Computed values

Formula & Space group & Case & Method & Energy of cohesion [eV per atom] & measured \\
\hline
zincblende gallium antimonide & F$\bar{4}$3m & - & AFQMC & 3.109 & cohesive energy = 139 kcal/mol (four-coordinate structure) \\
MgO$_{2}$ (magnesium peroxide) & Immm & - & AFQMC & 4.087 & MgO2 (Pa-3): cohesive energy = 303.6 kcal/mol, or 4.388 eV per atom (single crystal, atomization enthalpy at 298.15 K) \\
SrGeSeO$_{6}$ & P312 & - & AFQMC & 4.534 & - \\
SrMg$_{3}$O$_{4}$ & Pm$\bar{3}$m & - & AFQMC & 4.829 & - \\
NaBeP & P$\bar{6}$m2 & - & AFQMC & 3.269 & - \\
CsLiZnS$_{2}$ & I$\bar{4}$m2 & - & AFQMC & 3.318 & - \\
InSiCN & P3m1 & - & AFQMC & 5.117 & - \\
Al2SSe2 & Imm2 & - & AFQMC & 4.208 & - \\
KNaAsH & P3m1 & - & AFQMC & 2.230 & - \\
ordered SrSe$_{0.5}$Te$_{0.5}$ & R3m & - & AFQMC & 3.872 & - \\
ordered Cd$_{0.5}$Hg$_{0.5}$S & P$\bar{4}$m2 & 1:1 superlattice & AFQMC & 2.427 & - \\
chalcopyrite magnesium silicon nitride & - & - & AFQMC & 5.338 & - \\
CaMg$_{3}$P$_{2}$N$_{6}$ & P1 & - & AFQMC & 4.671 & - \\
CuNCO & Cmcm & - & AFQMC & 4.288 & - \\
wurtzite zinc(II) oxide & P6$_{3}$mc & - & AFQMC & 3.814 & cohesive energy = 728.18 kJ/mol (standard enthalpy of atomisation at 298 K) \\
BeS (beryllium sulphide) & P4$_{2}$/mnm & - & AFQMC & 4.519 & BeS (F-43m): cohesive energy = 824 kJ/mol (heats of formation) \\
KICl$_{2}$ (potassium dichloroiodate(I)) & R$\bar{3}$m & - & AFQMC & 2.406 & - \\
TlLiMg$_{3}$O$_{4}$ & Cm & - & AFQMC & 4.471 & - \\
Tl2HSBr & P4mm & - & AFQMC & 2.827 & - \\
PbSH2 & Cm & - & AFQMC & 2.893 & - \\
B1 quicklime & - & - & AFQMC & 5.516 & cohesive energy = 1062.5 kJ/mol (298 K, standard enthalpy of atomisation) \\
KO (potassium peroxide) & C2/m & - & AFQMC & 2.941 & - \\
KBO$_{2}$ (potassium metaborate) & C2/m & - & AFQMC & 5.540 & - \\
AsSe2 & C2/m & - & AFQMC & 2.783 & - \\